According to r²SCAN, Ag₂CuSnTe₄ (space group Ama2, #40) has a density of states within about 0.4 eV of the Fermi level of 0.463 states/eV per atom and an energy relative to the I-42m order of -0.200 meV/atom.
At the r²SCAN-L level, Nd2CuO4 (space group I4/mmm) (at 1.5 GPa) shows a net moment of 0.82 μB per atom.
At the HSE06 level, KAgO2 (space group C2/c) shows a density of 3.698 g/cm³, a mean distance to the nearest neighbour of 2.170 Å, a lattice constant a of 6.813 Å, a lattice constant b of 8.640 Å, a lattice constant c of 5.792 Å and a β of the conventional cell of 109.5 °.
According to mBEEF, KTi2PbO6 (space group C2/c) has a calculated band gap of 0.00 eV.